Formula & Space group & Functional & net magnetization [Bohr magnetons per atom] \\
\hline
CaZn(CO3)2 & P-421m & PBE0 & 0.00 \\
Pb$_3$TiO$_8$ & No. 13 & r2SCAN+rVV10 & 0.00 \\
Ba$_2$La$_6$Ni$_8$Sn$_{15}$Sb & No. 25 & DFT (r2SCAN) & 0.00 \\
Eu$_2$Si & No. 62 & DFT (r2SCAN) & 4.67 \\
α-Co$_2$Si & - & DFT (r2SCAN) & 0.51 \\
LiCoP$_2$O$_7$ & No. 5 & r2SCAN+U & 0.00 \\
Ba$_3$Sc$_2$WO$_9$ & No. 164 & hybrid DFT (HSE06) & 0.00 \\
GaC$_5$NH$_5$I$_3$ & No. 2 & r2SCAN+rVV10 & 0.00 \\
Zr$_4$Ta$_2$Pd$_{16}$Ga$_7$ & No. 123 & DFT (r2SCAN) & 0.00 \\
CeCdF$_6$ & No. 148 & DFT (r2SCAN) & 0.00 \\
Cs$_2$PtSe$_2$ & No. 71 & r2SCAN+rVV10 & 0.00 \\
CsSc$_{10}$Hf$_4$Te$_{24}$ & No. 12 & DFT-PBEsol & 0.00 \\
WS2 & P31m & r2SCAN+D4 & 0.00 \\
Sb2Se3 & Pnma & HSE06+D3 & 0.00 \\
Ti$_9$Nb$_3$Sn$_3$C$_8$As$_3$ & No. 6 & DFT-PBEsol & 0.00 \\
Ti$_2$VC$_3$ & No. 71 & DFT (r2SCAN) & 0.00 \\